{"formula": "α-quartz SiO₂", "sg": "#154", "case": "tin–germanium complex (SnSi–GeSi), total magnetic moment 0 μB for q = 0 and 1 μB for q = -1", "xc": "r2SCAN meta-GGA", "remark": "the same atoms are lower as another defect; one vibration describes it poorly; such barriers missed their lab check, and real ones can be far lower", "height of the crossing point above the initial-state minimum in the configuration coordinate diagram, electron capture at q = 0 [eV]": 0.01, "Marcus barrier for conduction-band electron capture by the 0 charge state [eV]": 0.00, "hole capture barrier Eb (classical, CCD, initial charge state q = -1) [eV]": 2.35, "Marcus barrier for hole capture in charge state -1 [eV]": 1.69}
{"formula": "buckled-dimer Si₀.₅Ge₀.₅(100)p(2×2) surface without adsorbates", "case": "intact adsorbed CO, coverage 0.82 × 10¹⁴ cm⁻²", "xc": "r²SCAN on r²SCAN+rVV10 geometries", "remark": "one random arrangement of the alloy", "change in vacuum level on adsorption (after minus before) [eV]": -0.06}
{"formula": "dimerized Ge(100)-(2×1) with one terminal Ge-Br bond per dimer atom", "case": "etch step (*Ge)2(*GeBr)GeBr + H2O(g) → (*Ge)2(*GeBr)Ge(OH) + HBr(g) (H2O replacing Br), 1.28 nm² supercell", "xc": "RPBE//r²SCAN+rVV10", "remark": "r2SCAN+rVV10 missed its lab check on barriers", "E(TS) − E(adsorbed reactants) [eV]": 1.08, "ETS (relative to separated reactants) [eV]": 1.25, "energy barrier for the back reaction from the adsorbed product complex [eV]": 0.72, "max(E_later − E_earlier) over all pairs of states on the reaction pathway, desorption included [eV]": 1.25}
{"formula": "bridged organosilica glass (SiCOH) with 25% CH₂ and 75% O bridges (simulated as Si₃₂C₁₆O₄₈H₃₂)", "case": "reaction Si-C + HBr → Si-Br + H-C of one molecule with one Si-C bond, one bond selected for low ETS, r = 1.87 Å, θ(Si–C–X) = 109°/110°/111°, nearest neighbors of attacked Si: 2 O and 2 C, of leaving C: 2 H and 2 Si", "xc": "transition-state theory on r²SCAN+rVV10", "remark": "not checked against measurements; the glass is a bond-switching model; the highest of 2 saddles; rough, as the saddle's unstable mode wasn't resolved; no tunnelling or back reaction", "log10 of the pre-exponential factor in s⁻¹ at 25 °C, including the zero-point contribution": 12.0, "common logarithm of the rate constant in s⁻¹ at T = 400 °C, given a molecule neighboring the bond": 2.1, "log10 per-bond rate (s⁻¹, equilibrated with 1 bar of gas, 400 °C)": -1.6, "log10 of the pre-exponential factor in s⁻¹ at 400 °C, including the zero-point contribution": 12.5, "common logarithm of the rate constant in s⁻¹ at T = 900 °C, given a molecule neighboring the bond": 6.7, "log10 per-bond rate (s⁻¹, equilibrated with 1 bar of gas, 900 °C)": 1.7}
{"formula": "zero-bias junction of FE Hf₀.₅Zr₀.₅O₂(001) (Pca2_1) with N-terminated TiN(111) on both sides", "case": "8 cation planes thick, ordered alloy, rock-salt TiN strained to fit the film, abrupt single-domain model, polarization counted from cubic fluorite, with 1/2 O added and 1/2 H added for each outermost cation at its top interface", "xc": "LDA on r²SCAN+rVV10 geometries", "remark": "not checked against measurements; an electrode reconstructed; such voltages were far off in lab checks, mostly with the wrong sign", "built-in potential at zero displacement field (top minus bottom electron barrier) [V]": -0.34}
{"formula": "Ge4SeS3", "sg": "P-1", "case": "C on Ge's site, an ordered alloy, on the 2i site with 2 S + 1 Se neighbours at a mean 2.47 Å", "xc": "r²SCAN+rVV10", "distance between C and its nearest neighbor S in the +2 charge state [angstrom]": 1.69, "C dopant offset from the lattice site at q = +2 [angstrom]": 1.14, "distance between C and its nearest neighbor S in the +1 charge state [angstrom]": 1.74, "C dopant offset from the lattice site at q = +1 [angstrom]": 1.07, "distance between C and its nearest neighbor S in the 0 charge state [angstrom]": 1.74, "C dopant offset from the lattice site at q = 0 [angstrom]": 1.13}
{"formula": "Al₂O₃/GaN(0001)", "case": "N atom (bonded to 1 H at 1.01 Å and 3 Ga at 1.94 to 2.02 Å; bonded to the added H; 1.5 Å into the GaN from the interface at the Ga face (0001) of GaN) at interstitial H (charge +1; 1.3 Å into the GaN from the interface at the Ga face (0001) of GaN) in a stack", "xc": "HSE06 hybrid DFT", "remark": "one small model of the interface; the glass has partly ordered", "q_IAO(N) in the ground state [e]": -0.79}
{"formula": "the reaction EtCpH* → (EtCp)* + H* on Al-terminated Ni2Al3(10-11)", "case": "EtCpH: 1-ethylcyclopentadiene", "xc": "rev-vdW-DF2", "remark": "not checked against measurements", "reaction energy for separately adsorbed reactants and products [eV]": -0.25}
{"formula": "pristine CoSi₂(111) slab with Si-Co-Si trilayer termination after I adsorption at 0.9 per nm²", "case": "reaction 1/2 I2(g) → I(surface), surface unit cell of 1.10 nm²", "xc": "r²SCAN+rVV10", "remark": "not checked against measurements", "mean energy of reaction for building up this coverage from zero [eV]": -1.66}
{"formula": "clean rhodium (111) surface", "case": "ordered monolayer of the carboxylic acid C13H23F3O2 (R-COOH → RCOO* + ½ H2, R = 12,12,12-trifluorododecyl), 3.22 × 10¹⁴ molecules/cm², 1 per cell", "xc": "rev-vdW-DF2", "remark": "not checked against measurements", "ΔE_rxn per molecule (vs uncoated surface + gas, negative if favourable) [eV]": -1.75, "monolayer formation energy per unit area from the uncoated surface and the gas (negative if favourable) [eV/nm²]": -5.6, "bare-substrate work function [eV]": 5.46}
{"formula": "GaF3(01-12) at its fivefold site", "case": "reaction Ga* + 3 F* + Hacnac(g) → Ga vacancy + GaF2(acnac)(g) + HF(g) (acnac = 4-iminopent-2-en-2-olate) at a top Ga atom (originally bonded to 5 F), 2.01 nm² cell", "xc": "RPBE//r²SCAN+rVV10", "remark": "r2SCAN+rVV10 missed its lab check on which materials etch", "ΔE_overall per atom removed [eV]": 1.49}
{"formula": "a-In-Ga-Mg-O (In:Ga:Mg = 1:1:1) containing an H_i defect", "case": "154-atom model no. 1", "xc": "DD-PBE0 + transition-state theory with r²SCAN prefactors", "remark": "a learned potential made the glass; the activation energy is too high, to judge by measurements on In-Ga-Zn oxides; corrected for the glass's own relaxation", "log10 diffusion coefficient (cm²/s) of the defect with charge +1 at T = 100 °C": -19.8, "log10 diffusion coefficient (cm²/s) of the defect with charge +1 at T = 200 °C": -15.7, "log10 diffusion coefficient (cm²/s) of the defect with charge +1 at T = 300 °C": -13.0, "log10 diffusion coefficient (cm²/s) of the defect with charge +1 at T = 400 °C": -11.2}
{"formula": "the gas-phase ligand exchange MoF5 + Al(N(CH3)2)3 → Mo(N(CH3)2)F4 + Al(N(CH3)2)2F", "xc": "ωB97X-D3(BJ)", "ΔrS(298 K, 1 bar) [J/(mol K)]": 7.1, "ZPE contribution to the enthalpy of reaction [kJ/mol]": 3.5}
{"formula": "polar Pca2₁ phase of ZrO₂ with 6.25 cat.% Sc and Cl on 3.12% of anion sites", "case": "no applied stress, one SQS realization with cell contents Zr₃₀Sc₂O₆₂Cl₂", "xc": "HSE06 hybrid DFT", "remark": "not checked against measurements", "bulk modulus (Voigt–Reuss–Hill average) [GPa]": 184, "VRH shear modulus [GPa]": 100}
{"formula": "bulk diffusion of Nb in Mo", "xc": "r2SCAN meta-GGA", "remark": "this method missed its lab check", "Q (formation + migration) [eV]": 4.44}
{"formula": "wurtzite ZnO", "case": "carbon substitutional on oxygen (CO), net charge +4, off-centre C in the optimised geometry, akin to an interstitial with an adjacent vacancy", "xc": "r2SCAN meta-GGA", "C displacement from the ideal lattice site [angstrom]": 1.92}
{"formula": "clean Si(001)-2×1", "case": "band of the wag of SiH2 bonded to C and Si (mixed with the rock of CH3 bonded to Si; Si-C stretch of CH3 bonded to Si; one mode per cell) at the reacting site after the step SiH3CH3(g) → SiH2CH3* + H* (at the two atoms of one dimer (bare Si and bare Si)), 2.4 nm² cell", "xc": "rev-vdW-DF2", "remark": "the product may have lower forms", "wave number (harmonic) [cm-1]": 649}
{"formula": "gas-phase conversion of AlHF₂ to AlH₂F via protonolysis by H₂ with release of HF", "xc": "PBE0-D3(BJ)//ωB97X-D3(BJ)", "H(products) − H(reactants) at 298 K [kJ/mol]": 166.2}
{"formula": "bare monoclinic HfO2(-111)", "case": "surface Hf atom (bonded to 6 O, and to O of the adsorbate; 1.1 Å below the adsorbate-free surface's top heavy atom) beside reacted SOCl2 (split into ClOS (on Hf and O) and Cl (on Hf)), coverage 0.76 per nm²", "xc": "PBEsol ΔSCF on r²SCAN+rVV10 geometries", "remark": "its lab check passed, but had no case like this; its calibration, in a metal, may not carry over; other products may be lower; less sure for a transition metal in a compound", "Hf 4f7/2 core ionization energy (relative to the vacuum level of the surface with no adsorbate, calibrated using one experimental peak) [eV]": 21.47}
{"formula": "Pca2₁ HfO₂ with Al on 6.25% and Ta on 6.25% of the cation sites", "case": "(001) film, -2% biaxial strain, Hf₂₈Al₂Ta₂O₆₄ SQS cell, homogeneous polarization switching via Pbcm with O crossing the cation planes", "xc": "r2SCAN meta-GGA", "remark": "not checked against measurements", "ferroelectric switching barrier [meV per formula unit]": 153.6, "E_reversed − E_initial (dopants fixed in place) [meV per formula unit]": 1.0, "spontaneous polarization Ps (half the switched charge along c) [μC/cm²]": 72.5}
{"formula": "gas-phase dissociation PtCl2(PMe3)⁺ → PtCl(PMe3)⁺ + Cl", "xc": "ωB97M-V//ωB97X-D3(BJ)", "remark": "not checked against measurements", "D(0 K) [eV]": 2.83}
{"formula": "monoclinic HfO2(010) between Mo(110) electrodes with 5.6 more O per nm²", "case": "Hf atom (bonded to 1 H at 1.98 Å and 6 O at 2.06 to 2.29 Å; bonded to the added H; 2.7 Å into the monoclinic HfO2(010) from the electrode's outer plane) at interstitial H (1.6 Å into the monoclinic HfO2(010) from the electrode's outer plane) in a stack", "xc": "LAK ΔSCF on r²SCAN geometries", "remark": "atoms' shifts narrowly missed their lab check; one small model of the interface; without the defect, a final state screened by an electron from the metal, up to 1 eV under the poorly screened one; the frozen core made Hf's shifts 21% too large in test molecules", "Hf 4f BE shift vs. the same atom without the defect [eV]": -0.23}
{"formula": "gas-phase conversion of Ti(CH₃O)₃F to Ti(CH₃O)₄ via protonolysis by CH₃OH with release of HF", "xc": "CCSD(T)//ωB97X-D3(BJ)", "remark": "the same calculation in ωB97M-V missed its lab check on transition metals' reaction enthalpies", "H(products) − H(reactants) at 298 K [kJ/mol]": 39.2}
{"formula": "monoclinic ZrO₂", "sg": "#14", "case": "silver substitutional on zirconium (AgZr), total magnetic moment 1 μB for q = -2 and 0 μB for q = -3", "xc": "HISS", "remark": "the host also self-traps holes; such values missed their lab check", "vertical photoluminescence energy for hole capture at charge -3 [eV]": 2.10, "vertical photoionization energy for hole emission from charge state -2 [eV]": 4.72}